DFT results

crystal; space group; theory; area-weighted mean surface energy from the Wulff construction [J m⁻²]; fractional area of the dominant set of symmetry-equivalent faces on the Wulff polyhedron [%]; Wulff shape flatness; elongation of the equilibrium crystal shape; Wadell sphericity of the Wulff polyhedron; energy of formation for a particle 5 nanometres in size [eV per atom]
H-LaBO3; P21/m; r²SCAN; 0.68; 57; 1.35; 1.09; 0.82; -3.247